First-principles data

We ran DFT-r2SCAN on Cu2Pt9Rh [P4/mmm] and found that its sizes of spin moments (with spin-orbit coupling, Rh) is 0.85 μB.
We ran DFT-r2SCAN on Os3UB2 [P6/mmm] and found that its sizes of spin moments (with spin-orbit coupling, U) is 1.25 μB.